Calculated properties

When Ni6Bi2O9 (P-3) is calculated with r²SCAN+U, the mass per unit volume is 6.62 g cm⁻³ and the ΔE vs. competing phases is 122 meV per atom.

When Zn15Ni8Ca (Cm) is calculated with DFT-r2SCAN, the mass per unit volume is 7.58 g cm⁻³, the cohesive energy (E_coh) is 2.73 eV per atom and the DOS(EF) is 0.389 per eV per atom.

When Pt6ZnMgSr4F36 (P1) is calculated with r²SCAN0, the average volume per atom is 14.5 Å^3/atom.

When a (010)-oriented surface of ZnNa2Se2 (Ibam) is calculated with r²SCAN+rVV10, the surface energy γ is 0.35 J/m².

We ran r²SCAN+U on Ni6O7 (P-3m1) and found that its total magnetic moment per atom is 0.00 μB per atom.

When a (100)-oriented surface of Al4SiC4 (Pnnm) is calculated with DFT-r2SCAN, the surface energy γ is 1.96 J/m².

We ran r²SCAN+rVV10 on a (100)-oriented surface of AlGa2N3 (Cmc21) and found that its ionization potential is 6.19 eV.

When Ga2BeCuSi3BN8 (Pc) is calculated with DFT-HSE06, the computed VBM–CBM gap is 3.82 eV.

We ran r²SCAN+rVV10 on Al8In10ZnSiP20 (P1) and found that its formation energy per atom is -0.49 eV per atom.

We ran DFT-HSE06 on rynersonite (Ta2CaO6) and found that its computed min. direct gap is 5.11 eV, its mass per unit volume is 7.38 g cm⁻³ and its ΔE vs. competing phases is -25 meV per atom.

We ran DFT-HSE06 on Ti2CoMgO6 (R3) and found that its largest atomic magnetic moment is 2.60 μB, its magnetization is 0.00 T and its min(E_non-FM) − EFM is -1 meV per magnetic atom.

When MgGeN2 (Pna21) is measured, the density is 4.41 g/cm³ (X-ray density, X-ray powder diffraction). We ran DFT-r2SCAN on MgGeN2 (P-6) and found that its mass per unit volume is 3.68 g cm⁻³ and its cohesive energy (E_coh) is 4.36 eV per atom.

When Y5Cu2O6H2Se2S2 (R-3m) is calculated with r²SCAN+D4, the average volume per atom is 15.8 Å^3/atom.

When V2U2CuKO12 (Pc) is calculated with DFT-r2SCAN, the ε∞ (r2SCAN) is 4.41.

When Rb2GeBr4 (Pnma) is calculated with DFT-r2SCAN, the average volume per atom is 36.6 Å^3/atom.

When MgBi2Ac4O4 (I4/mmm) is calculated with DFT-HSE06, the computed min. direct gap is 0.75 eV.